| Compound | Space group | Theory | Mean ε2 over 800–2500 nm (interband only, no Drude term) |
|---|---|---|---|
| ordered Hf₀.₅Ti₀.₅Ni | R3̄m | r2SCAN meta-GGA | 42 |
| HfTaB2 | Amm2 | r2SCAN meta-GGA | 13 |
| Ca₂GaSbP | P2₁/m | r2SCAN+rVV10 | 3.8 |
| ZrIr₂Pd | P4/mmm | r2SCAN meta-GGA | 35 |
| La₄GaSiN | Cmcm | r2SCAN meta-GGA | 25 |
| Y2Rh5GaB2 | P4/mbm | r2SCAN meta-GGA | 31 |
| SmRu4B4 | I41/acd | r2SCAN meta-GGA | 30 |
| SrRu2As2 | I4/mmm | r2SCAN meta-GGA | 14 |